| compound | symmetry | system | method | remark | result |
|---|---|---|---|---|---|
| tetragonal Cs3FH2 | I4/mmm | - | PET-MAD-S 1.6 (machine-learned potential) | - | bulk modulus K 12 GPa |
| monoclinic Al2AsGa2N2P | Cm | - | TM | doubtful: it includes the strain energy of another functional's geometry | ΔE_f -0.40 eV per atom |
| InSn2 | I4/mmm | - | MACE-MPA-0 (machine-learned potential) | doubtful: it relaxed to a cell whose proportions differ from the given one's by over 8% | ΔE_f 0.02 eV per atom |
| cubic BIn2Pd6 | Fm-3m | - | r2SCAN | - | volume 15.2 A^3/atom |
| orthorhombic O9Pb3RuTiZr | Amm2 | (100)-plane biaxial strain: -1.2% | PBEsol+DMFT | - | calculated bandgap 0.00 eV |
| YWO4 | Cmmm | - | MACE-MPA-0 (machine-learned potential) | - | volume 13.6 A^3/atom |
| orthorhombic MgPbSe3Sn | Imm2 | - | evGW0@r2SCAN | - | calculated bandgap 0.82 eV |
| PbTl2MoWO8 | R3m | - | PET-OMAD-S (machine-learned potential) | without LO-TO splitting | ω_max(Γ) 927 cm^-1 |